Computed values

In3Al4GaAs8 in Amm2
functional: DFT (r2SCAN)
remark: doubtful: it includes the strain energy of another functional's geometry
ΔE_mix vs. Amm2 In3Ga5As8 and Amm2 In3Al5As8: -0.175 meV atom⁻¹